{"formula": "clean Si(001)-2×1", "case": "reaction PH3(g) → PH2* + H* (dissociative adsorption; PH2 goes to the Si atom and H to the Ge atom) at neighbouring atoms of two dimers in one row (bare Si and bare Ge), 2.36 nm² cell", "xc": "RPBE//r²SCAN+rVV10", "remark": "not checked against measurements; a state with two lone dangling bonds may have a lower, spin-polarized form", "ΔE_rxn from the separated reactants to the product [eV]": -0.94}
{"formula": "sinoite (Si2N2O)", "case": "Zn dopant on a Si site, charge +1, spin 3/2, about C1 symmetry, nucleus: N with 2 Si at 1.74 to 1.75 Å and 1 Zn at 1.92 Å, 3.02 Å from the atom with the most spin", "xc": "r²SCAN on HSE06 geometries", "remark": "not fully relaxed", "¹⁴N NQCC [MHz]": 4.18, "net unpaired spin inside the atomic Voronoi polyhedron [electrons]": 0.714}
{"formula": "gaseous CFBr", "case": "name: bromofluoromethylene", "xc": "CCSD(T)//ωB97X-D3(BJ)", "VIE [eV]": 10.56, "adiabatic ionization energy [eV]": 9.87}
{"formula": "Ru(cyclo[CH2CHCHCHCHCH])(CO)3 on Ru(10-15)", "xc": "rev-vdW-DF2", "Bader charge on the adsorbate (net) [e]": -1.45, "change in work function due to adsorption of one adsorbate per 1.69 nm² [eV]": -0.08, "highest harmonic wavenumber of the adsorbate [cm^-1]": 3030}
{"formula": "InGaZnO4 quenched into the amorphous state at 270 K ps⁻¹", "case": "Zn atom (bonded to 4 O at 1.90 to 2.01 Å) (the higher in coupling of 2 such), quenched, defect-free, sample ID 5", "xc": "HSE06 on r²SCAN geometries", "remark": "such values missed their lab check; a learned potential made the glass", "C_Q(⁶⁷Zn) [MHz]": 19.6}
{"formula": "Au5Ca", "sg": "F-43m", "case": "r2SCAN-relaxed structure", "xc": "PBEsol + Boltzmann transport with a constant mean free path", "remark": "the same calculation in r2SCAN missed its lab check", "apparent carrier density 1/(e·abs(⟨RH⟩)) at 295 K [×10²² cm⁻³]": 4.76, "μH(295 K) per nm of mean free path [cm²/(V s)]": 0.659}
{"formula": "HfSiO4", "sg": "I41/amd", "case": "Si on Hf's site, charge 0", "xc": "r2SCAN", "remark": "such values missed their lab check, which had only other elements", "Hf 4f binding energy shift relative to defect-free bulk in the initial-state approximation (single atom 3.3 Å from the defect centre) [eV]": 0.12, "Hf 4f binding energy shift relative to defect-free bulk in the initial-state approximation (single atom 3.6 Å from the defect centre) [eV]": -0.01}
{"formula": "wz-AlN with a cation-site In concentration of 8.33%", "case": "uniform switching path through layered-hexagonal, (0001) film, ε_biax = +1%, one quasirandom Al44In4N48 cell", "xc": "r2SCAN", "remark": "the same calculation in r2SCAN+rVV10 missed its lab check; real films switch at far lower fields", "forward intrinsic coercive field (maximum-slope estimate from the switching path) [MV/cm]": 35.7, "intrinsic Ec from the steepest slope of the path (backward) [MV/cm]": 35.6}
{"formula": "Heusler SnNi2Li", "case": "r2SCAN-relaxed structure", "xc": "LAK + Boltzmann transport with a constant mean free path", "remark": "the same calculation in r2SCAN missed its lab check; the lattice has imaginary phonons at 295 K in one or more functionals", "low-field ordinary Hall constant at 295 K (positive if hole-like) [×10⁻¹⁰ m³/C]": 0.117}
{"formula": "gaseous Al(SiH3)2", "case": "name: bis(silyl)aluminium", "xc": "ωB97M-V without VV10//ωB97X-D3(BJ)", "net dipole moment [D]": 0.96}
{"formula": "reaction H2O2 + GeH2(OH)(SiH3) → H2O + GeH(OH)2(SiH3) in aqueous solution", "case": "pure water as a continuum only, non-dissociated solutes at 1 mol/L", "xc": "r²SCAN-D4/SMD//B3LYP-D4", "remark": "checked against only a few measurements", "ΔrG(25 °C) [kJ mol⁻¹]": -372.1}
{"formula": "Y5Pt3", "sg": "P63/mcm", "case": "r2SCAN structure", "xc": "PBEsol + Boltzmann transport with a constant relaxation time", "remark": "the same calculation in r2SCAN missed its lab check on Hall coefficients for a constant mean free path; the mean Hall coefficient's sign depends on the scattering that is assumed; so anisotropic that a polycrystal's value can lie far from the mean", "weak-field ordinary Hall coefficient at 295 K with the magnetic field along the a axis [×10⁻¹⁰ m³/C]": 1.29, "ordinary part of the weak-field Hall coefficient at 295 K for H//c (RH < 0 if electron-like) [×10⁻¹⁰ m³/C]": -2.83, "direction-averaged initial slope dρ_H/dB of the ordinary Hall resistivity at 295 K (negative if electron-like) [×10⁻¹⁰ m³/C]": -0.084}
{"formula": "hydroxylated monoclinic ZrO2 (-111) surface with a bridging OH density of 4.5 nm⁻²", "case": "reaction O-H* + MoO2Cl2 → O-MoO2Cl* + HCl, A = 1.33 nm² per cell", "xc": "optB88-vdW//r²SCAN+rVV10", "remark": "not checked against measurements", "energy change of reaction from isolated reactants to adsorbed products [eV]": -2.41, "overall energy change of reaction from isolated reactants to isolated products [eV]": -1.77, "desorption energy of the gaseous by-product [eV]": 0.64}
{"formula": "polar orthorhombic (Pca21) HfO2 with Zr on 50% of the cation sites", "case": "unstressed, one Hf16Zr16O64 special quasi-random structure, single-domain, long axis labelled 1, positive 3 along the polarization relative to the fluorite parent phase", "xc": "PBEsol", "remark": "not checked against measurements", "e33 [C m⁻²]": -1.44, "e31 [C m⁻²]": -1.54, "e32 [C m⁻²]": -1.58, "e15 [C m⁻²]": -0.24, "e24 [C m⁻²]": 0.73}
{"formula": "pristine p(2×2)-reconstructed Si(100) with buckled dimers", "case": "O atom (bonded to H and C) of intact adsorbed hexafluoroacetylacetone (enol), coverage 0.85 × 10¹⁴ cm⁻²", "xc": "PBEsol ΔSCF on r²SCAN+rVV10 geometries", "remark": "not checked against measurements", "core-level O 1s binding-energy shift (relative to O bonded to H and C in gaseous Hhfac) [eV]": -2.55}
{"formula": "Ni segregant at the N-terminated Cu(111)/TiN(111) coincidence interface", "case": "solute occupying the most open Cu site, one per 0.66 nm², surface cells matched 4:3, rotated by 30°, TiN strained -2.4% and -2.4%", "xc": "r2SCAN", "remark": "not checked against measurements; an idealized interface, with no sites tried inside the TiN", "energy of the segregated solute minus that of the solute on a substitutional site in bulk Cu [eV]": 0.02}
{"formula": "gaseous ZrOI", "case": "name: iodooxozirconium", "xc": "binary-encounter-Bethe (BEB) theory on Hartree-Fock orbitals with an ωB97M-V threshold", "remark": "not checked against measurements; Hartree-Fock's electronic state may differ from DFT's", "total ionization cross section at an incident electron energy of 8 eV [Å²]": 0.152, "total ionization cross section at an incident electron energy of 10 eV [Å²]": 0.516, "total ionization cross section at an incident electron energy of 12 eV [Å²]": 1.76, "total ionization cross section at an incident electron energy of 15 eV [Å²]": 3.95, "total ionization cross section at an incident electron energy of 20 eV [Å²]": 6.80, "total ionization cross section at an incident electron energy of 30 eV [Å²]": 9.83}
{"formula": "3C-SiC", "sg": "F-43m", "case": "Na dopant on a Si site, Δμi = 0 for all elements, relative to the elemental phases", "xc": "HSE06", "remark": "not checked against measurements", "defect formation energy at mid-gap [eV]": 7.61, "lowest-formation-energy charge state at midgap [e]": 0.00, "formation energy in the 0 charge state with the Fermi level at the valence band maximum [eV]": 7.61, "formation energy in the -1 charge state with the Fermi level at the valence band maximum [eV]": 9.25, "formation energy in the -2 charge state with the Fermi level at the valence band maximum [eV]": 11.18}
{"formula": "amorphous HfO2 with 6.7 OH/nm²", "case": "tricarbonyl(trimethylenemethane)ruthenium adsorbed on a full inhibitor layer of bis(dimethylamino)dimethylsilane (bound by SiMe2(NMe2)2 + H* → SiC4H12N* + C2H7N; 1.7 per nm²), less one molecule per cell,, A = 1.19 nm² per cell", "xc": "transition-state theory on optB88-vdW//r²SCAN+rVV10", "remark": "not checked against measurements; one patch of a glass that a learned potential made; with estimated vibrations", "activation energy for molecular desorption from the Arrhenius equation at 250 °C [eV]": 1.03, "log10 k_des (k_des in s⁻¹) for desorption of the intact molecule at 150 °C": 4.8, "log10 k_des (k_des in s⁻¹) for desorption of the intact molecule at 250 °C": 7.2, "log10 k_des (k_des in s⁻¹) for desorption of the intact molecule at 350 °C": 8.8}
{"formula": "NiAl(110) (clean surface)", "case": "N atom (bonded to N and O, and to Ni of the surface) of intact adsorbed N2O, coverage 1.08 × 10¹⁴ cm⁻²", "xc": "RPBE ΔSCF on r²SCAN+rVV10 geometries", "remark": "not checked against measurements; at best metastable, as a reacted form is lower", "core-level N 1s binding-energy shift (relative to N bonded to N and O in gaseous N2O, after adding the adsorbate-free surface's work function) [eV]": -8.06}
{"formula": "N at the Σ13 (431)[-111] symmetric tilt grain boundary in bcc Mo", "case": "interstitial, 3.95 solute atoms per nm²", "xc": "r²SCAN + Landauer transport", "remark": "this method missed its lab check on pure metals' clean boundaries; may not be converged", "solute-induced increase in specific grain boundary resistance [fΩ m²]": 0.138, "RA [fΩ m²]": 0.949, "average probability of electron reflection [%]": 52.8, "Landauer conductance per unit area [×10¹⁵ S/m²]": 0.5570}
{"formula": "the gas-phase reaction ZnCl(NiPr2) → ZnHCl + iPrN=CMe2", "xc": "PBE0-D3(BJ)", "remark": "not checked against measurements", "298 K reaction enthalpy [kJ mol⁻¹]": 87.7, "entropy of reaction, ΔS_rxn (T = 298 K, P = 1 bar) [J/(mol K)]": 161}
{"formula": "zinc-blende InAs", "sg": "F-43m", "case": "Zr on In's site, with the pure elements as reservoirs", "xc": "rev-vdW-DF2 with HSE06 band edges", "remark": "not checked against measurements", "defect formation energy at mid-gap [eV]": -0.54, "lowest-formation-energy charge state at midgap [e]": 1}
{"formula": "wz-GaN with a cation-site B concentration of 16.7%", "case": "(0001) film, εxx = εyy = +3%, single SQS cell (Ga40B8N48), lowest unconstrained switching pathway found, 48 f.u. switched", "xc": "HSE06 on r²SCAN+rVV10 geometries", "remark": "not checked against measurements", "transition-state energy for polarization switching, relative to the initial polar state [meV per formula unit]": 90.5}